First-principles data

With harmonic transition-state theory on r²SCAN+rVV10//rev-vdW-DF2, we obtain for the reaction of adsorbed MoF6 with adsorbed Si to give adsorbed MoF5 and adsorbed SiF on Mo(321) pre-covered with 5.4 Si atoms per nm² (A = 1.11 nm²) (remark: the same calculation in rev-vdW-DF2 missed its lab check on clean surfaces' barriers; the barrier may be too low, as DFT didn't follow the whole path; DFT didn't follow the whole path; may be too fast, as any rise to the separated fragments isn't counted) a log₁₀(k1/s⁻¹), forward step, per site with θ = 1 for each adsorbed reactant, T = 200 °C of 7.2, a log₁₀(k1/s⁻¹), forward step, per site with θ = 1 for each adsorbed reactant, T = 300 °C of 8.2 and a log₁₀(k1/s⁻¹), forward step, per site with θ = 1 for each adsorbed reactant, T = 400 °C of 8.9.
With harmonic transition-state theory on optB88-vdW//rev-vdW-DF2, we obtain for the reaction Ir(MeCp)(cod)* → Ir(MeCp)* + cod* on Ir(211) precovered with 1.1 (MeCp) per nm² (1.82 nm² cell, cod: 1,5-cyclooctadiene) (remark: the same calculation in rev-vdW-DF2 missed its lab check on clean surfaces' barriers; an adsorbate's ring lies on the surface, and has nearly left its metal; DFT didn't follow the whole path; may be too fast, as any rise to the separated fragments isn't counted) a log10 k_fwd (s⁻¹) at 200 °C of 3.7, a log10 k_fwd (s⁻¹) at 300 °C of 5.3 and a log10 k_fwd (s⁻¹) at 400 °C of 6.5.
Calculations on the adsorbate reaction SiF* + H* ⟶ HF* + Si* on the (100) surface of rhodium with harmonic transition-state theory on rev-vdW-DF2 (remark: this method missed its lab check on barriers) yield a log₁₀(k1/s⁻¹), forward step, per site with θ = 1 for each adsorbed reactant, T = 200 °C of -9.4, a log₁₀(k1/s⁻¹), forward step, per site with θ = 1 for each adsorbed reactant, T = 300 °C of -5.5, a log₁₀(k1/s⁻¹), forward step, per site with θ = 1 for each adsorbed reactant, T = 400 °C of -2.7 and a log10(k_rev/s⁻¹) at 300 °C, per site at unit coverages of 9.7.